| Formula | Symmetry | System | Method | Remark | Result |
|---|---|---|---|---|---|
| beta-SbO<sub>2</sub> | C2/c | S substitutional on O (SO), 8f site at (0.19, 0.45, 0.68) | r2SCAN with HSE06 band edges | - | PL FWHM (300 K, electron capture, initial charge +1) 0.50 eV |
| (100) Ba<sub>2</sub>Pt<sub>3</sub>O<sub>8</sub> surface | C2/m | Ba termination above 3 O | r2SCAN | The ionisation energy lies outside the usual range, so it may be wrong | average surface stress (f<sub>xx</sub> + f<sub>yy</sub>)/2 (positive in tension) 0.2 N/m |